With r2SCAN shifted to the HSE06 gap, we obtain for Pb2ZrTiO6 (P4mm) a direct absorption onset at α = 1 μm⁻¹ of 4.14 eV, a computed blueshift of the absorption onset from the bandgap of 1.12 eV, a direct absorption onset at α = 10 μm⁻¹ of 4.54 eV, a coefficient of direct absorption for 589 nm light of 0.00 per μm and a theoretical maximum power conversion efficiency of a 0.5 μm thick solar cell from direct absorption of 0.2 %.
With r2SCAN shifted to the HSE06 gap, we obtain for NaMgGaF6 (P-31c) a direct absorption onset at α = 1 μm⁻¹ of 8.94 eV, a computed blueshift of the absorption onset from the bandgap of 0.10 eV, a direct absorption onset at α = 10 μm⁻¹ of 9.40 eV, a coefficient of direct absorption for 589 nm light of 0.00 per μm and a theoretical maximum power conversion efficiency of a 0.5 μm thick solar cell from direct absorption of 0.0 %.
With r2SCAN+U+rVV10 shifted to the HSE06 gap, we obtain for CsCaTiCl6 (No. 5) a direct absorption onset at α = 1 μm⁻¹ of 4.75 eV, a computed blueshift of the absorption onset from the bandgap of 1.96 eV, a direct absorption onset at α = 10 μm⁻¹ of 4.84 eV, a coefficient of direct absorption for 589 nm light of 0.00 per μm and a theoretical maximum power conversion efficiency of a 0.5 μm thick solar cell from direct absorption of 1.0 %.
With r2SCAN shifted to the HSE06 gap, we obtain for TlAsTeO6 (No. 149) a direct absorption onset at α = 1 μm⁻¹ of 3.50 eV, a computed blueshift of the absorption onset from the bandgap of 0.27 eV, a direct absorption onset at α = 10 μm⁻¹ of 4.72 eV, a coefficient of direct absorption for 589 nm light of 0.00 per μm and a theoretical maximum power conversion efficiency of a 0.5 μm thick solar cell from direct absorption of 1.1 %.
Calculations on K3FeS3 (No. 14) with r2SCAN+rVV10 shifted to the HSE06 gap yield a direct absorption onset at α = 1 μm⁻¹ of 2.90 eV, a computed blueshift of the absorption onset from the bandgap of 0.01 eV, a direct absorption onset at α = 10 μm⁻¹ of 3.03 eV, a coefficient of direct absorption for 589 nm light of 0.00 per μm and a theoretical maximum power conversion efficiency of a 0.5 μm thick solar cell from direct absorption of 5.8 %.
With r2SCAN+U shifted to the HSE06 gap, we obtain for stillwellite-(Ce) (CeSiBO5) a direct absorption onset at α = 1 μm⁻¹ of 4.95 eV, a computed blueshift of the absorption onset from the bandgap of 0.26 eV, a direct absorption onset at α = 10 μm⁻¹ of 8.08 eV, a coefficient of direct absorption for 589 nm light of 0.00 per μm and a theoretical maximum power conversion efficiency of a 0.5 μm thick solar cell from direct absorption of 0.0 %.
Calculations on RbInBr2 (No. 59) with r2SCAN+rVV10 shifted to the HSE06 gap yield a direct absorption onset at α = 1 μm⁻¹ of 3.35 eV, a computed blueshift of the absorption onset from the bandgap of 0.09 eV, a direct absorption onset at α = 10 μm⁻¹ of 3.48 eV, a coefficient of direct absorption for 589 nm light of 0.00 per μm and a theoretical maximum power conversion efficiency of a 0.5 μm thick solar cell from direct absorption of 1.9 %.
With r2SCAN+U shifted to the HSE06 gap, we obtain for LaCrMoO6 (No. 163) a direct absorption onset at α = 1 μm⁻¹ of 2.96 eV, a computed blueshift of the absorption onset from the bandgap of 0.28 eV, a direct absorption onset at α = 10 μm⁻¹ of 3.04 eV, a coefficient of direct absorption for 589 nm light of 0.00 per μm and a theoretical maximum power conversion efficiency of a 0.5 μm thick solar cell from direct absorption of 4.7 %.
Calculations on BaAlCl5 (No. 15) with r2SCAN+rVV10 shifted to the HSE06 gap yield a direct absorption onset at α = 1 μm⁻¹ of 6.29 eV, a computed blueshift of the absorption onset from the bandgap of 0.23 eV, a direct absorption onset at α = 10 μm⁻¹ of 7.02 eV, a coefficient of direct absorption for 589 nm light of 0.00 per μm and a theoretical maximum power conversion efficiency of a 0.5 μm thick solar cell from direct absorption of 0.0 %.
Calculations on C2H3AgN4 (No. 15) with r2SCAN+rVV10 shifted to the HSE06 gap yield a direct absorption onset at α = 1 μm⁻¹ of 5.17 eV, a computed blueshift of the absorption onset from the bandgap of 0.28 eV, a direct absorption onset at α = 10 μm⁻¹ of 5.59 eV, a coefficient of direct absorption for 589 nm light of 0.00 per μm and a theoretical maximum power conversion efficiency of a 0.5 μm thick solar cell from direct absorption of 0.0 %.
With r2SCAN shifted to the HSE06 gap, we obtain for Cs3Cd2SnF9 (No. 164) a direct absorption onset at α = 1 μm⁻¹ of 4.58 eV, a computed blueshift of the absorption onset from the bandgap of 0.89 eV, a direct absorption onset at α = 10 μm⁻¹ of 4.63 eV, a coefficient of direct absorption for 589 nm light of 0.00 per μm and a theoretical maximum power conversion efficiency of a 0.5 μm thick solar cell from direct absorption of 0.0 %.
Calculations on Ca3OSe2 (No. 15) with r2SCAN shifted to the HSE06 gap yield a direct absorption onset at α = 1 μm⁻¹ of 3.96 eV, a computed blueshift of the absorption onset from the bandgap of 0.13 eV, a direct absorption onset at α = 10 μm⁻¹ of 4.32 eV, a coefficient of direct absorption for 589 nm light of 0.00 per μm and a theoretical maximum power conversion efficiency of a 0.5 μm thick solar cell from direct absorption of 0.1 %.